Calculated properties

[HSE06+D3(BJ)] PdPt3Se8 (No. 166), nanosheet, 2 monolayers: electron affinity = 4.92 eV
[DFT (PBEsol)] Cd2CuGaS4 (No. 8), (010) surface plane, 5.8 Å thin film: electron affinity = 4.24 eV
[MS-PBEl] Hf2N2Se (No. 194), (11-20) surface plane, 3.6 Å thin film: electron affinity = 4.15 eV
[DFT (PBEsol)] AsBi3Se3 (No. 11), (010) surface plane, 4.2 Å thin film: electron affinity = 4.33 eV